First-principles data

Compound & Space group & Case & Method & Remark & Average electron effective mass [m_0] \\
\hline
AgHgPS4 & Pc & - & r2SCAN & - & 0.31 \\
LiNa2BiBr6 & R3 & - & r2SCAN & - & 1.11 \\
NaRhTe2 & P-3m1 & - & SCAN+rVV10 & - & 0.21 \\
MgGaBi & F-43m & - & PBEsol & doubtful: the gap is so narrow that the bands may be inverted & 0.13 \\
ordered KSnP0.5Sb0.5 & P3m1 & - & MS2 & doubtful: the gap is so narrow that the bands may be inverted & 0.14 \\
ordered Cd0.8Hg0.2S0.2Te0.8 & R3m & - & r2SCAN & - & 0.06 \\
PbSi5C6 & C222 & - & GFN1-xTB (tight binding) & - & 0.41 \\
RbCl2F & P4/mmm & - & LDA & - & 0.43 \\
In2S2Se & Imm2 & - & r2SCAN & - & 0.19 \\
Ba2La4S5O3 & Cm & - & r2SCAN & - & 0.65 \\
NaSnCl3 & R3c & - & mBEEF & - & 1.14 \\
Ag2ZnSiSTe3 & Cm & - & HSE06 & - & 0.14 \\
CaSb2SnO6 & R3 & - & TM & doubtful & 0.81 \\
NaPSe2 & R-3m & - & LDA & - & 0.15 \\
Ca2SrSn2O7 & I4/mmm & - & r2SCAN+D3(BJ) & - & 0.36 \\
TiGeO4 & I-4m2 & ε_biax = +1.2% in the (001) plane & rev-vdW-DF2 & doubtful & 1.01 \\
ordered Ga0.5Al0.5Se0.5S0.5 & P3m1 & - & r2SCAN+D3(BJ) & - & 0.53 \\
LaAuS2 & Pnnm & - & r2SCAN & - & 0.39 \\
NaAgNb6O16 & C2 & - & r2SCAN+D3(BJ)-ATM & - & 1.55 \\
Y2ScAg3O6 & C2/m & - & r2SCAN & - & 0.61 \\
CoPS & Pmn2_1 & - & HSE06 & doubtful & 0.66 \\
ordered In0.125Ga0.875Se0.75S0.25 & P3m1 & - & rVV10 & - & 0.08 \\
CdMg2SeTe2 & C222 & - & PBEsol & - & 0.11 \\
Rb3Sc3TeSe5 & Cm & - & LDA & doubtful & 0.66 \\
ordered K1.5Rb0.5Se0.5Te0.5 & R3m & - & mBEEF & - & 0.36 \\
Ca3PtO4 & I4/mmm & - & LDA & - & 0.83 \\
BaCaAuBi & F-43m & - & r2SCAN & - & 0.15 \\
ordered Sc0.5Ga0.5YN2 & Cmmm & - & r2SCAN & - & 0.30 \\
Zn3TeS2 & I212121 & - & TM & - & 0.13 \\
LiTaTe2 & P63/mmc & - & LDA & - & 0.40 \\
Na2H2ClF3 & Pm & - & r2SCAN+D3(BJ)-ATM & - & 0.54 \\
CaAl2B2O7 & R32 & - & TASK & - & 0.59 \\